Formula; System; Method; Remark; Lattice constant along the metal-oxygen chain axis [Å]; Lattice constant along the halide-bridged axis [Å]; out-of-plane distance Δz between the two surface atomic planes [Å]; Dimerization of the metal atoms, long minus short metal–metal separation across the halogen bridges [Å]; in-plane component of the 2D polarization [pC/m]; Cation effective charge over the full polar displacement [e]
two-dimensional NbOBr₂ monolayer with the NbOI₂-type lattice; at -1% biaxial strain, relaxed from a polar start; r2SCAN; not checked against measurements; 3.846; 6.963; 4.22; 0.984; 108; 10.0